Calculated properties

amorphous InGaZnO4, O atom (bonded to 1 In, 2 Ga and 1 Zn; 2.70 Å from the defect) at an O vacancy (charge 0; the missing O was bonded to 2 Ga and 1 Zn; nearest metals Ga at 1.3 Å, Zn at 1.9 Å, Ga at 2.5 Å, Ga at 3.1 Å and Zn at 3.4 Å) / LAK on r²SCAN geometries (remark: such values missed their lab check; a learned potential made the glass) / quadrupole coupling C_Q of ¹⁷O 2.62 MHz
SiH3-adsorbed α-cristobalite SiO2 (101) surface, 4.9 single silanol groups/nm², coverage 0.61 per nm², intact / ωB97M-V//r²SCAN+rVV10 (remark: the same calculation in r2SCAN+rVV10 missed its lab check) / adsorption energy (negative if bound) -0.23 eV